First-principles data

N_O in a-InGaZnO4 (cooling rate 270 K/ps), charge +1, as N bonded to an O, with O bonded to Zn at 2.00 Å, In at 2.24 Å, In at 2.50 Å, and N bonded to Ga at 1.93 Å, Ga at 1.97 Å, In at 2.21 Å, Zn at 2.44 Å by r2SCAN (remark: a learned potential made the glass) -> O-N bond length 1.529 Å, highest harmonic wavenumber of the defect's atoms, with the host held 782 cm-1, Bader charge of that O -0.90 e, Bader charge of that N -0.95 e
substitutional nitrogen impurity (N_O) in amorphous In-Ga-Zn-O of composition In:Ga:Zn = 1:1:4, charge +1, as N bonded to an O, with O bonded to Ga at 1.90 Å, Zn at 2.00 Å, and N bonded to Ga at 1.95 Å, Zn at 1.98 Å, In at 2.22 Å by r2SCAN (remark: a learned potential made the glass) -> O-N bond length 1.539 Å, highest harmonic wavenumber of the defect's atoms, with the host held 728 cm-1, Bader charge of that O -0.93 e, Bader charge of that N -0.89 e
N on O's site in amorphous In-Ga oxide (In:Ga = 1:1), charge +1, as N bonded to an O, with O bonded to Ga at 1.99 Å, and N bonded to Ga at 1.91 Å, Ga at 1.92 Å, In at 2.28 Å by r2SCAN (remark: a learned potential made the glass) -> O-N bond length 1.481 Å, highest harmonic wavenumber of the defect's atoms, with the host held 837 cm-1, Bader charge of that O -0.84 e, Bader charge of that N -0.94 e
substitutional nitrogen impurity (N_O) in an amorphous oxide of Ga and Zn in the atomic ratio 2:1, charge +1, as N bonded to an O, with O bonded to Zn at 2.10 Å, Zn at 2.14 Å, and N bonded to Ga at 1.93 Å, Ga at 1.93 Å, Ga at 1.94 Å by r2SCAN (remark: a learned potential made the glass) -> O-N bond length 1.490 Å, highest harmonic wavenumber of the defect's atoms, with the host held 833 cm-1, Bader charge of that O -0.82 e, Bader charge of that N -0.98 e